Computed values

| Compound | Space group | System | Method | Remark | Energy of substitution [eV] |
|---|---|---|---|---|---|
| Ta2RhC | R-3m | vanadium incorporated on the Ta sublattice, on 1 of 14 sublattice sites | HSE06 | - | 0.3 |
| Y2PtPd3In2 | P3m1 | Pb_{In} (next to 6 Pd), on 1 of 8 sublattice sites | r2SCAN | - | 0.5 |
| CaRhZn | C2/m | Cd substituting for Zn, 1 in 12 | rev-vdW-DF2 | doubtful: it includes the strain energy of another functional's geometry | 0.5 |
| Sn3Ge2S2Se8 | P-3m1 | Bi_{S}, on 1 of 6 sublattice sites | PET-MAD-S 1.6 (machine-learned potential) | doubtful: it includes the strain energy of another functional's geometry | 2.9 |
| diniobium carbide | P-3m1 | Mg_{Nb}, on 1 of 18 sublattice sites | r2SCAN+SOC | doubtful: it includes the strain energy of another functional's geometry | 1.8 |
| Au5Sn | R32 | Ca substituting for Au (next to 10 Au and 2 Sn), 1 in 20 | HSE06 | doubtful: it includes the strain energy of another functional's geometry | -1.6 |
| InGa3PAs3 | R3m | Pb_{In}, on 1 of 4 sublattice sites | LDA | doubtful: it includes the strain energy of another functional's geometry | 1.2 |
| Pd7SnP2 | Fmmm | Au_{Pd} (12-fold site), on 1 of 21 sublattice sites | r2SCAN+rVV10+SOC | doubtful: it includes the strain energy of another functional's geometry | 0.9 |
| AuAl | P-31m | Tl_{Al}, on 1 of 18 sublattice sites | HSE06 | doubtful: it includes the strain energy of another functional's geometry | 1.7 |
| CaYSe2 | R-3m | P_{Se}, on 1 of 14 sublattice sites | HSE06 | - | 0.2 |
| Mo3Al2C | P4132 | Cu_{Mo}, on 1 of 12 sublattice sites | HSE06 | - | 0.7 |
| Nb2AsP | C2 | Si_{P} (site 2 of 2), on 1 of 9 sublattice sites | SG4 | doubtful: it includes the strain energy of another functional's geometry | 1.4 |